When TeMoO6 [P4/mbm] is calculated with DFT-LDA, the calculated Eg is 0.35 eV.

When YZr2Co13C2 [No. 191] is calculated with GGA-PBE, the net magnetic moment μ is 0.60 μB per atom.